Computed values

According to DFT (PBE), a freestanding sheet of HfMoS4 has a work function of 6.18 eV.
Experimentally, unstrained Na3As (P63/mmc) has a density of 2.37 g/cm³ (X-ray density). According to DFT (PBEsol), trisodium arsenide (Na3As) [Fm-3m] (-1.5% uniaxial strain along [110]) has a density of 2.716 g/cm³, a mean distance to the nearest neighbour of 3.048 Å, a shortest distance from As to its first shell of neighbours of 3.047 Å, a longest distance from As to its first shell of neighbours of 3.068 Å and a mean transverse strain of 0.489 %.